First-principles data

formula	theory	remark	result
Li-terminated LiAlO2(101) (γ-LiAlO2 type)–AgMg(110) interface	r²SCAN+rVV10	this method failed a lab check: a work of adhesion's change between two substrates	reversible work per unit area to separate the interface into two free surfaces 0.650 J/m2; adhesion work (no more than twice the surface energy of the metal) 0.649 J/m2; contact angle (CA) 114 deg
Gd3GaO6(110) [Cmc21]/YN(100) [Fm-3m] stack	r²SCAN+rVV10	-	work per unit area to separate the interface into two free surfaces 1.28 J/m2; shortest distance across the interface 2.35 angstrom; interface dipole -0.324 eV
NiAl(111) [Pm-3m]/Cu(111) [Fm-3m] stack, coincidence cell 3	r²SCAN+rVV10	-	work per unit area to separate the interface into two free surfaces 3.42 J/m2; shortest distance across the interface 2.37 angstrom; Φ(NiAl) − Φ(Cu) -0.524 eV
TiH2(101) [I4/mmm]/Ti(10-11) [P63/mmc] stack	r²SCAN+rVV10	-	work per unit area to separate the interface into two free surfaces 3.42 J/m2; shortest distance across the interface 1.86 angstrom; Φ(TiH2) − Φ(Ti) 0.00960 eV
TaAs(001) [I41md]/Cu(100) [Fm-3m] stack, coincidence cell 2	r²SCAN+rVV10	-	work per unit area to separate the interface into two free surfaces 1.94 J/m2; shortest distance across the interface 2.68 angstrom; Φ(TaAs) − Φ(Cu) -0.122 eV
SiC(110) [F-43m]/CaF2(110) [Fm-3m] stack	r²SCAN+rVV10	-	work per unit area to separate the interface into two free surfaces 1.22 J/m2; shortest distance across the interface 1.70 angstrom; interface dipole 3.24 eV
FeCo(110) [Pm-3m]/Pa(110) [I4/mmm] stack	r²SCAN+rVV10	-	work per unit area to separate the interface into two free surfaces 3.91 J/m2; shortest distance across the interface 2.63 angstrom; Φ(FeCo) − Φ(Pa) 1.44 eV
AlGaN2(010) [Pmc21] [wurtzite (10-10)]/Cu2CdSiS4(110) [Pmn21] stack	r²SCAN+rVV10	-	work per unit area to separate the interface into two free surfaces 0.854 J/m2; shortest distance across the interface 1.95 angstrom; interface dipole -0.400 eV
MnIr(101) [P4/mmm]/MgSe(100) [Fm-3m] stack	r²SCAN+rVV10	this method failed a lab check: work of separation	work per unit area to separate the interface into two free surfaces 1.40 J/m2
HfSe2(0001) [P-3m1]/Ag2SiS3(10-1) [P21/c] stack	r²SCAN+rVV10	-	work per unit area to separate the interface into two free surfaces 0.221 J/m2; shortest distance across the interface 2.75 angstrom; interface dipole -0.341 eV
Fm-3m VN(100) on R3m NiS(11-20)	r²SCAN+rVV10	-	work per unit area to separate the interface into two free surfaces 1.28 J/m2; shortest distance across the interface 1.84 angstrom; Φ(VN) − Φ(NiS) -1.59 eV
Ir3Si4(100) [Pnma]/SrHfO3(010) [Pnma] stack	r²SCAN+rVV10	this method failed a lab check: work of separation	work per unit area to separate the interface into two free surfaces 1.78 J/m2
Mg(0001) [P63/mmc]/Ni(111) [Fm-3m] stack	r²SCAN+rVV10	-	work per unit area to separate the interface into two free surfaces 2.86 J/m2; shortest distance across the interface 2.43 angstrom; Φ(Mg) − Φ(Ni) -1.10 eV
NaI(110) [Fm-3m]/ZnS(10-10) [P63mc] [4H polytype] stack	r²SCAN+rVV10	-	work per unit area to separate the interface into two free surfaces 0.334 J/m2; shortest distance across the interface 2.68 angstrom; interface dipole -0.635 eV
V3Sn(100) [Pm-3n]/HfRu(100) [Pm-3m] stack	r²SCAN+rVV10	-	work per unit area to separate the interface into two free surfaces 4.62 J/m2; shortest distance across the interface 2.46 angstrom; Φ(V3Sn) − Φ(HfRu) -0.148 eV
I4/mmm NbGa3(001) on Fm-3m Al(100)	r²SCAN+rVV10	-	work per unit area to separate the interface into two free surfaces 2.82 J/m2; shortest distance across the interface 2.58 angstrom; Φ(NbGa3) − Φ(Al) -0.00234 eV